DFT-r2SCAN gives delafossite silver aluminate (space group R$\bar{3}$m, rhombohedral) (remark: doubtful: the k-mesh, or the interpolation on it, may be too coarse) a thermal expansion coefficient along the c axis at 300 K of 3.678 10⁻⁶/K.